one-shot HSE06 on r2SCAN+rVV10 orbitals and geometries gives a free-standing (101) slab of polar orthorhombic (Pca21) HfO2 with 8 cation layers (in-plane lattice biaxially strained by -3%, c is the polar axis, negative face decorated with H⁺ and positive face with OH⁻, each at 1 per 34 Å²) (remark: not checked against measurements; rough, as the bare film leaves this phase) an energy change from the bare film (per pair of charges put on the faces, taking up H2O, negative if favorable) of -2.232 eV.
one-shot HSE06 on r2SCAN+rVV10 orbitals and geometries predicts that a free-standing (001) slab of polar orthorhombic (Pca21) ZrO2 with 2 cation layers ([001] polar axis, F⁻ ions added on the positive face and oxygen replaced with fluorine on the negative, 1 per face per 27 Å², face polarity from the unrelaxed cut) (remark: not checked against measurements; the film left that phase as it relaxed, and what it became depends on the search; rough, as the bare film leaves this phase) has an energy change from the bare film (per pair of charges put on the faces, taking up HF and giving off H2O, negative if favorable) of -1.546 eV.
LDA on r2SCAN+rVV10 geometries predicts that a free-standing (001) slab of polar orthorhombic (Pca21) Hf0.5Zr0.5O2 with 6 cation layers (polar axis: c, ordering: alternate Hf/Zr planes, positive face: F⁻ added, negative face: O → F, count on each face: 1 per 26 Å² cell) (remark: not checked against measurements; rough, as the bare film leaves this phase) has an energy change from the bare film (per pair of charges put on the faces, taking up HF and giving off H2O, negative if favorable) of -2.423 eV.